Simulation summary

- interstitially incorporated O close to where an amorphous Al2O3 film meets bixbyite-phase In2O3(001), 5.0 Å into the amorphous Al2O3 from interface 1, bonded to 2 Al + 1 O at charge 0, bonded to 3 Al at charge -2: HSE06 (remark: one site in one model; its depth differs with its charge; this method missed its lab check) 0/-2 transition level above the VBM of bixbyite In2O3 2.10 eV, transition level below conduction band of bixbyite In2O3 (0/-2) 0.50 eV, ε(0/-2) − E_VBM, a-Al2O3 2.07 eV, CTL (0/-2) depth below the a-Al2O3 CBM 3.37 eV